Simulation summary

Crystal & Space group & System & Theory & Remark & Result \\
\hline
Pt$_{2}$Si & I4/mmm & Sb$_\text{Pt}$, 25% Sb substitution & r²SCAN & - & density of states within about 0.4 eV of the Fermi level 0.391 states/eV per atom \\
IrPt3 & P4/nmm & - & GGA-PBEsol & - & lattice constant a 2.745 Å; lattice constant c 15.70 Å; density 21.82 g/cm³; mean distance to the nearest neighbour 2.722 Å; shortest distance between two atoms 2.654 Å \\
Sb$_{2}$ScBiSe$_{3}$Te$_{3}$ & Pm & - & PET-OMAD-S+D3(BJ) (machine-learned potential) & - & bulk modulus 46 GPa \\
TiSiC$_{2}$ & P6$_{3}$mc & Ga$_\text{Si}$, 1 out of 8 & optB88-vdW & doubtful: it includes the strain energy of another functional's geometry & substitution energy 2.06 eV \\
Mo$_{2}$TaTi(001) surface & Cmcm & film 4.5 angstroms in thickness & HSE & doubtful: it includes the strain energy of another functional's geometry & surface energy 2.70 J/m2 \\
HfTaC2 & P4/nmm & (100) surface, 9.6 Å film & optB88-vdW & - & density of states within about 0.2 eV of the Fermi level 0.367 states/eV per atom \\
TiBaO$_{3}$ & C222$_{1}$ & Rb$_\text{Ba}$ (site 2 of 2), 1 out of 6 & PBEsol+U & - & net spin moment of the cell 1 μB; largest spin moment on one atom 0.446 μB \\
InB4PSb4 & I-4 & neutral In interstitial, 30-atom cell, from the pure elements & LAK & doubtful: it includes the strain energy of another functional's geometry & defect formation energy 5.58 eV \\
ordered In$_{0.25}$Ga$_{0.25}$Al$_{0.5}$N(010) surface & C2/m & film 6.0 angstroms in thickness & r²SCAN & - & work function 4.78 eV \\
ZrAg$_{2}$RbCsTe$_{4}$ & P2 & neutral V$_\text{Ag}$ (site 2 of 2), 36-atom supercell & r²SCAN & - & mean outward shift of the defect site's first shell of neighbours 0.000 Å; largest shift of a host atom 0.074 Å \\
ordered GaP$_{0.125}$As$_{0.75}$Sb$_{0.125}$ & Pm & - & DSH & - & computed widest gap near the Fermi level 1.069 eV; computed gap between filled and empty levels 1.069 eV \\
Zn$_{2}$Hg$_{3}$CdTe$_{6}$ & Pm & - & evGW@r2SCAN & - & computed widest gap near the Fermi level 0.675 eV; computed gap between filled and empty levels 0.675 eV \\
CdHg2Zn2Te5 & C2 & (100) surface, 10.0 Å film & HSE & - & surface energy 0.40 J/m2 \\
CoPt2Ni & I4/mmm & - & PET-OMat-S (machine-learned potential) & - & energy of formation -0.10 eV/atom \\
Ag$_{5}$Pd$_{3}$ & Cmmm & In$_\text{Ag}$ (site 2 of 3), 1 out of 20 & r²SCAN & - & substitution energy -1.25 eV \\
Zn$_{6}$CdPbSe$_{8}$ & P$\bar{4}$2m & neutral Li$_\text{i}$, 32-atom supercell, referenced to the pure elements & MACE-MPA-0 (machine-learned potential) & - & defect formation energy -0.64 eV \\